{"compound": "aluminum orthoniobate", "space_group": "P21/c, monoclinic", "system": "at 9 GPa", "method": "PBEsol", "lattice constant a [Å]": 4.761, "b [Å]": 4.811, "unit-cell edge length c [Å]": 4.772, "crystal density [g/cm3]": 5.591, "⟨dNN⟩ [Å]": 1.890, "shortest O–neighbor distance in the first coordination shell [Å]": 1.842}
{"compound": "CeAlSn", "space_group": "I41md, tetragonal", "system": "(001) biaxial strain, ε = -2.4%", "method": "PBEsol", "lattice constant a [Å]": 4.248, "unit-cell edge length c [Å]": 16.08, "crystal density [g/cm3]": 6.544, "⟨dNN⟩ [Å]": 2.794, "shortest Ce–neighbor distance in the first coordination shell [Å]": 3.265, "distance from cerium to the furthest atom in its first coordination sphere [Å]": 3.466}
{"compound": "Ti2TaHfSi4", "space_group": "Pmmm, orthorhombic", "method": "PBEsol", "lattice constant a [Å]": 3.636, "b [Å]": 4.416, "unit-cell edge length c [Å]": 7.570, "crystal density [g/cm3]": 7.752, "⟨dNN⟩ [Å]": 2.612, "shortest Hf–neighbor distance in the first coordination shell [Å]": 2.650}
{"compound": "Pb2HfTiO6", "space_group": "P4mm, tetragonal", "system": "(001) biaxial strain, ε = -2%", "method": "PBEsol", "lattice constant a [Å]": 5.511, "unit-cell edge length c [Å]": 4.341, "crystal density [g/cm3]": 9.278, "⟨dNN⟩ [Å]": 2.023, "shortest Ti–neighbor distance in the first coordination shell [Å]": 1.756, "distance from titanium to the furthest atom in its first coordination sphere [Å]": 1.938}
{"compound": "PdPtTe2", "space_group": "P-3m1, trigonal", "system": "at 1 GPa", "method": "PBEsol", "lattice constant a [Å]": 4.193, "unit-cell edge length c [Å]": 5.589, "crystal density [g/cm3]": 10.86, "⟨dNN⟩ [Å]": 2.782, "shortest Pd–neighbor distance in the first coordination shell [Å]": 2.794, "distance from palladium to the furthest atom in its first coordination sphere [Å]": 2.813}
{"compound": "Ti2Ru4IrAl3", "space_group": "P4mm, tetragonal", "system": "(001) biaxial strain, ε = -1.6%", "method": "PBEsol", "lattice constant a [Å]": 2.967, "unit-cell edge length c [Å]": 15.16, "crystal density [g/cm3]": 9.619, "⟨dNN⟩ [Å]": 2.570, "shortest Ru–neighbor distance in the first coordination shell [Å]": 2.545, "distance from ruthenium to the furthest atom in its first coordination sphere [Å]": 2.608}
{"compound": "ZrCr6AlSn5", "space_group": "P-6m2, hexagonal", "method": "PBE", "lattice constant a [Å]": 5.287, "unit-cell edge length c [Å]": 8.988}
{"compound": "ReMnPt4Ga2", "space_group": "R-3m, rhombohedral", "system": "at 1.5 GPa", "method": "PBEsol", "remark": "doubtful: the cell may not be fully relaxed", "lattice constant a [Å]": 4.305, "unit-cell edge length c [Å]": 21.91, "crystal density [g/cm3]": 16.45, "⟨dNN⟩ [Å]": 2.575, "shortest Ga–neighbor distance in the first coordination shell [Å]": 2.545, "distance from gallium to the furthest atom in its first coordination sphere [Å]": 3.166}
{"compound": "Cs2ZnS2", "space_group": "Ibam, orthorhombic", "system": "(001) biaxial strain, ε = +1.5%", "method": "LDA", "lattice constant a [Å]": 7.098, "b [Å]": 13.72, "unit-cell edge length c [Å]": 6.181, "crystal density [g/cm3]": 4.362, "⟨dNN⟩ [Å]": 2.757, "shortest Cs–neighbor distance in the first coordination shell [Å]": 3.374}
{"compound": "Co2HfGe2", "space_group": "Pbcm, orthorhombic", "method": "PBE", "lattice constant a [Å]": 7.554, "b [Å]": 7.058, "unit-cell edge length c [Å]": 5.271}
{"compound": "cubic perovskite lead(II) titanate", "method": "LDA", "lattice constant a [Å]": 3.889, "crystal density [g/cm3]": 8.553, "⟨dNN⟩ [Å]": 2.106, "measured": "a = 3.961 Å (cubic perovskite); PbTiO3 (macedonite, tetragonal perovskite, P4mm): density 7.82 g/cm³"}
{"compound": "Mo2Sn3S10", "space_group": "C2/m, monoclinic", "system": "+2.4% [010] uniaxial strain", "method": "rev-vdW-DF2", "lattice constant a [Å]": 22.17, "b [Å]": 3.562, "unit-cell edge length c [Å]": 8.303, "crystal density [g/cm3]": 4.521, "⟨dNN⟩ [Å]": 2.512, "shortest Sn–neighbor distance in the first coordination shell [Å]": 2.542}